Calculated properties

Calculations on Ag6SO6 (R-3) with DFT-r2SCAN (remark: doubtful: the gap is so narrow that the bands may be inverted) yield an electron effective mass m* of 0.95 m0. With rVV10, we obtain for C5H5BrClN (Pca21) (at a pressure of 1 GPa) an electron effective mass m* of 2.95 m0. Calculations on In5PAs4 (Imm2) with DFT-r2SCAN (remark: doubtful: the gap is so narrow that the bands may be inverted) yield an electron effective mass m* of 0.02 m0. With PBEsol+D3, we obtain for Rb2SBr4 (I4/mmm) (shear strain of +4.5% between the [100] and [001] directions) (remark: doubtful) an electron effective mass m* of 0.60 m0. Calculations on Cs2TeAt6 (I4/m) (with the lattice vectors of Rb2TeAt6) with DFT-r2SCAN yield an electron effective mass m* of 0.28 m0. Calculations on lanthanum yttriate (P-6m2) with DFT-HSE06 yield an electron effective mass m* of 0.52 m0. With DFT-r2SCAN, we obtain for Tl4CdHgSi2Se8 (P-42m) an electron effective mass m* of 0.44 m0. With HISS, we obtain for La2WO6 (Pmn21) (-2.25% biaxial strain in the (001) plane, other dimensions held) an electron effective mass m* of 1.48 m0. Calculations on cadmium metastannate (R32) (with the lattice vectors of ZnSnO3) with PBEsol+D3(BJ) yield an electron effective mass m* of 0.19 m0. Calculations on SbGa3N4 (Cm) with DFT-r2SCAN yield an electron effective mass m* of 0.63 m0. With DFT-r2SCAN, we obtain for CdCoAl4O8 (F-43m) an electron effective mass m* of 2.74 m0. Calculations on monoclinic CaGe2O5 (at a pressure of 4 GPa) with MVS yield an electron effective mass m* of 0.37 m0. With AK13, we obtain for Cd2Hg2SeTe3 (P3m1) an electron effective mass m* of 0.08 m0. With GLLB-SC, we obtain for thiophosphoryl trifluoride (Pmn21) (at a pressure of 8 GPa) (remark: doubtful) an electron effective mass m* of 0.85 m0. With DFT-HSE06, we obtain for BaNa2GeSSe3 (Cm) (+2% biaxial strain in the (001) plane) an electron effective mass m* of 0.47 m0. Calculations on HfZrTiO6 (I4mm) with MS-B86bl yield an electron effective mass m* of 1.93 m0. Calculations on NaCu3ZrSe2S2 (Cmm2) with r2SCAN+SOC yield an electron effective mass m* of 0.34 m0. Calculations on C16H4F10N4 (P-1) (at 4 GPa) with rVV10 yield an electron effective mass m* of 2.26 m0. With PBEsol+D3, we obtain for Kr (Fm-3m) an electron effective mass m* of 0.45 m0. Experimentally, Kr (solid, Fm-3m) has an electron mass of 0.5 m_e (from Wannier series of methyl iodide impurity, impurity absorption spectra). Calculations on LuHI2 (P63/mmc) with r2SCAN+D3(BJ) yield an electron effective mass m* of 0.63 m0. With r2SCAN+rVV10, we obtain for montroydite (mercury oxide) (-0.75% uniaxial deformation along [100]) an electron effective mass m* of 1.06 m0. Calculations on HfIn2F8 (C2/m) with MGGAC (remark: doubtful) yield an electron effective mass m* of 0.94 m0. Calculations on PdS2Br6 (P-1) (with the lattice vectors of PdSe2Br6) with rVV10 yield an electron effective mass m* of 1.47 m0. With DFT-PBEsol, we obtain for Pb7SSe4Te2 (R-3m) (-0.8% uniaxial deformation along [11-20]) (remark: doubtful: the gap is so narrow that the bands may be inverted) an electron effective mass m* of 0.11 m0. With AK13, we obtain for magnesium metasilicate post-perovskite an electron effective mass m* of 0.44 m0. Calculations on InAlSb2 (P-4m2) (at a pressure of 2 GPa) with GLLB-SC (remark: doubtful) yield an electron effective mass m* of 0.13 m0. With optPBE-vdW, we obtain for InAl3P2SbAs (Cm) (+1% (100) biaxial strain) an electron effective mass m* of 0.14 m0. Calculations on potassium monouranate (Cmmm) with DFT-r2SCAN (remark: doubtful) yield an electron effective mass m* of 8.60 m0. With r2SCAN+D3(BJ), we obtain for C2Cl3N (Cmc21) (at a pressure of 3 GPa) (remark: doubtful) an electron effective mass m* of 1.73 m0. With DFT (LDA), we obtain for Cs3AuGe4 (Pmmn) (-1% uniaxial deformation along [010]) an electron effective mass m* of 0.71 m0. With DFT-PBEsol, we obtain for InAl2B2Sb4P (Imm2) (with the lattice vectors of InAl2B2Sb4As) (remark: doubtful) an electron effective mass m* of 0.19 m0. Calculations on Ba2ZnS3 (Pnma) with r2SCAN+rVV10 yield an electron effective mass m* of 0.56 m0.